HSE06+D3(BJ) gives the neutral S vacancy (VS) (site 2 of 2) in In5GaSe4S2 [P3m1, no. 156] (36-site supercell, all Δμ = 0 relative to the elemental phases) (remark: doubtful: it includes the strain energy of another functional's geometry) a defect formation energy of 3.09 eV. PET-MAD-S 1.6 (machine-learned potential) predicts that a neutral Zn vacancy (site 1 of 4) in HfZr3Zn8 [P3m1] (36-atom cell, from the pure elements) has a defect formation energy of 2.40 eV. AM05 predicts that a neutral Hf vacancy in Hf2NbPd9 [P4/mmm] (24-atom cell, from the pure elements) (remark: doubtful: it includes the strain energy of another functional's geometry) has a defect formation energy of 3.07 eV. HSE06 predicts that the neutral Bi vacancy (VBi) in Ca2SnBi4 [I4/mmm, no. 139] (28-site supercell, all Δμ = 0 relative to the elemental phases) (remark: doubtful: it includes the strain energy of another functional's geometry) has a defect formation energy of 0.77 eV. TM predicts that the neutral W vacancy (VW) (site 2 of 3) in Ta2W5Mo [Pbam, no. 55] (32-site supercell, all Δμ = 0 relative to the elemental phases) (remark: doubtful: it includes the strain energy of another functional's geometry) has a defect formation energy of 5.22 eV. PBEsol gives a neutral In vacancy (11-fold site) in ScCoIn5 [P4/mmm] (28-atom cell, from the pure elements) a defect formation energy of 1.01 eV. TM predicts that the neutral La vacancy (VLa) (site 3 of 3) in La5InAl4 [P4/mmm, no. 123] (40-site supercell, all Δμ = 0 relative to the elemental phases) (remark: doubtful: it includes the strain energy of another functional's geometry) has a defect formation energy of 2.47 eV. LDA gives the neutral Cu vacancy (VCu) (16-fold site) in LaCu5 [F-43m, no. 216] (24-site supercell, μ_La at the La-rich limit) (remark: doubtful: it includes the strain energy of another functional's geometry) a defect formation energy of 0.76 eV. SevenNet-0 (machine-learned potential) gives the neutral Si vacancy (VSi) in MgLaNi2Si2 [P-3m1, no. 164] (24-site supercell, all Δμ = 0 relative to the elemental phases) a defect formation energy of 1.85 eV. PBEsol predicts that a neutral La vacancy in La2Ir3ZnGe4 [C222] (30-atom cell, from the pure elements) has a defect formation energy of 4.27 eV. PBEsol predicts that a neutral Cu vacancy (8-fold site) in YCu3Al2 [Cmmm] (36-atom cell, from the pure elements) has a defect formation energy of 1.54 eV. r2SCAN predicts that a neutral Pd-on-Cu antisite (PdCu) in Zr2Pd2Cu2GaAl [P-4m2, no. 115] (32-site supercell, all Δμ = 0 relative to the elemental phases) has a defect formation energy of -0.71 eV. PBEsol predicts that the neutral Zr vacancy (VZr) in cubic Laves phase ZrCo2 (24-site supercell, μ_Co at the Co-rich limit) has a defect formation energy of 0.94 eV. r2SCAN predicts that a neutral Hg-on-Cd antisite (site 3 of 4) in Cd4Hg3ZnS8 [Pm] (32-atom cell, from the pure elements) has a defect formation energy of 1.20 eV. HSE06 predicts that a neutral interstitial H atom (H_i) in Zn7Al [C2/m, no. 12] (32-site supercell, μ_Al at the Al-rich limit) (remark: doubtful: it includes the strain energy of another functional's geometry) has a defect formation energy of 1.03 eV. r2SCAN+SOC gives a neutral Mo-on-Re antisite (MoRe) (site 2 of 2) in a sheet of MoReS4 (36-site supercell, all Δμ = 0 relative to the elemental phases) (remark: doubtful: it includes the strain energy of another functional's geometry) a defect formation energy of -1.33 eV. r2SCAN+SOC predicts that the neutral Rh vacancy (VRh) in La4Rh3 [I-43d, no. 220] (28-site supercell, μ_Rh at the Rh-rich limit) (remark: doubtful: it includes the strain energy of another functional's geometry) has a defect formation energy of 1.23 eV. PBEsol predicts that a neutral O vacancy (site 4 of 5) in Sc2AlNbO7 [Cm] (33-atom cell, from the pure elements) has a defect formation energy of 6.02 eV. optB88-vdW predicts that the neutral Bi vacancy (VBi) in LaBiO3 [R-3, no. 148] (30-site supercell, all Δμ = 0 relative to the elemental phases) (remark: doubtful: it includes the strain energy of another functional's geometry) has a defect formation energy of 4.67 eV. MACE-MPA-0+D3(BJ) (machine-learned potential) gives a neutral O vacancy in a sheet of AlOCl (24-atom cell, from the pure elements) a defect formation energy of 7.19 eV. PBEsol predicts that the neutral Pt vacancy (VPt) (site 3 of 5) in Ti3CrPt12 [P4/mmm, no. 123] (32-site supercell, all Δμ = 0 relative to the elemental phases) has a defect formation energy of 2.28 eV. r2SCAN+SOC gives the neutral Se vacancy (VSe) (next to 6 Pb) in Pb3Sn2S3Se2 [Cm, no. 8] (30-site supercell, all Δμ = 0 relative to the elemental phases) (remark: doubtful: it includes the strain energy of another functional's geometry) a defect formation energy of 2.10 eV. PBEsol gives the neutral Cd vacancy (VCd) (site 1 of 3) in Mg2Cd3HgTe6 [P3m1, no. 156] (36-site supercell, all Δμ = 0 relative to the elemental phases) a defect formation energy of 2.48 eV. r2SCAN predicts that a neutral Pt vacancy (10-fold site) in MoPt2Si3 [Pmc21] (24-atom cell, from the pure elements) has a defect formation energy of 2.51 eV.